Computed values

ωB97M(2) with measured sublimation enthalpies and rev-vdW-DF2's formation energy of the solid run on MoBr₄(g) + 8 SiH₂Cl₂(g) → MoSi₂(s) + 4 SiCl₄(g) + 2 SiBr₂(g) + 8 H₂(g) (remark: the same calculation in ωB97M-V missed its lab check) finished: 298 K reaction enthalpy = -1.76 eV
ωB97M-V with measured sublimation enthalpies run on reaction IrCp(CO)2(g) + 15/2 H2(g) → Ir(s) + 2 CO(g) + 5 CH4(g) (remark: this method missed its lab check) finished: 298 K reaction enthalpy = -4.79 eV
CCSD(T) with measured sublimation enthalpies run on reaction Rh(C2H4)2Cp(g) + 5/4 chd(g) → Rh(s) + 25/12 C6H6(g) + 2 C2H4(g) + 5/4 H2(g), chd: 1,3-cyclohexadiene finished: 298 K reaction enthalpy = -0.74 eV
CCSD(T) with measured sublimation enthalpies run on the reaction Ru(cod)(CO)3(g) + 2 HCHO(g) → Ru(s) + 4 C2H2(g) + 5 CO(g) + 4 H2(g), cod: 1,5-cyclooctadiene finished: 298 K reaction enthalpy = 9.98 eV
CCSD(T) with measured sublimation enthalpies run on MoF₆(g) + 3/2 SiH₄(g) → Mo(s) + 3/2 SiF₄(g) + 3 H₂(g) finished: 298 K reaction enthalpy = -9.29 eV
CCSD(T) with measured sublimation enthalpies and rev-vdW-DF2's formation energy of the solid run on reaction Ti(C6H6)2(g) + 3 Al(C2H5)3(g) → Al3Ti(s) + 2 C6H6(g) + 9 C2H4(g) + 9/2 H2(g) finished: 298 K reaction enthalpy = 5.44 eV